First-principles data

Q: What does r²SCAN give for DyVO4 [I41/amd]?
A: The maximum atom-resolved spin moment is 4.919 μB.
Experiment gives it an ordered moment of 9 μB (for Dy, 1.85 K).

Q: What does GGA-PBEsol give for Nd2InAl [P4/mmm, no. 123]?
A: The maximum atom-resolved spin moment is 3.127 μB, the D(E) averaged from about 0.4 eV below to about 0.4 eV above EF is 3.088 states/eV per atom and the electron spin polarization in an energy window around EF is 76.69 %.

Task: estimate the HSE12s result for SrCaVO3 [P2/m, no. 10] (superlattice, 1/1 stacking) (remark: not the ground state).
Answer: maximum atom-resolved spin moment 2.510 μB

Q: What does r²SCAN give for BaSrCuO3 [Pmmn, no. 59] (superlattice, 2/2 stacking) (remark: doubtful)?
A: The maximum atom-resolved spin moment is 0.157 μB.

Task: estimate the HSE result for MnCdSe2 [P-6m2, no. 187] (superlattice, 2/2 stacking) (remark: not the ground state).
Answer: maximum atom-resolved spin moment 4.489 μB

Task: estimate the HSE result for Ag2AlFeCl6I2 [P1, no. 1] (superlattice, 1/1 stacking) (remark: doubtful: it relaxed to a cell whose proportions differ from the given one's by over 8%).
Answer: maximum atom-resolved spin moment 3.965 μB

Task: estimate the mTASK result for CrMnO4 [Cmcm, no. 63] (remark: not the ground state).
Answer: maximum atom-resolved spin moment 4.405 μB

Task: estimate the HSE result for Y2FeAu [P4/mmm, no. 123] (remark: doubtful).
Answer: maximum atom-resolved spin moment 2.729 μB

Task: estimate the GGA-PBEsol result for LaAmI6 [P-3] (2 + 2 superlattice).
Answer: maximum atom-resolved spin moment 6.162 μB

Q: What does GGA-PBEsol give for Li2Au2Ni [Pmmn, no. 59] (superlattice, 2/2 stacking) (remark: doubtful)?
A: The maximum atom-resolved spin moment is 0.247 μB.

Task: estimate the GAM result for CoNiPdInSb [Pmc21] (2 + 2 superlattice) (remark: doubtful).
Answer: maximum atom-resolved spin moment 0.755 μB

Q: What does r²SCAN give for MnZnMo2O8 [P-1, no. 2] (superlattice, 2/2 stacking)?
A: The maximum atom-resolved spin moment is 4.371 μB.